Simulation summary

Task: estimate the one-shot HSE06 on r2SCAN+rVV10 orbitals and geometries result for a free-standing (111) slab of polar orthorhombic (Pca21) HfO₂ with 5 cation layers (polar direction c, at the film's own equilibrium in-plane lattice, areas of the bulk-truncated cell, no surface passivation) (remark: not checked against measurements).
Answer: energy of the crystal that it was cut from relative to the bulk monoclinic (P21/c) phase 71.9 meV per cation

Task: estimate the PBEsol on r2SCAN+rVV10 geometries result for a freestanding (001)-oriented tetragonal Hf₀.₅Zr₀.₅O₂ (P42/nmc) thin film with a thickness of 4 cation layers (indexed with a = 3.6 Å, b = 3.6 Å, c = 5.2 Å, Hf and Zr on alternating planes, each surface with 2 × (2 F in place of one O) per 26 Å²) (remark: not checked against measurements).
Answer: energy of the crystal that it was cut from relative to the bulk monoclinic (P21/c) phase 106.7 meV per cation

Q: What does r2SCAN+rVV10 give for a free-standing (210) film of 3 cation layers cut from antipolar orthorhombic (Pbca) ZrO2 (indexed on a 10.1 × 5.3 × 5.1 Å cell, bare) (remark: not checked against measurements)?
A: The energy of the crystal that it was cut from relative to the bulk monoclinic (P21/c) phase is 21.0 meV per cation.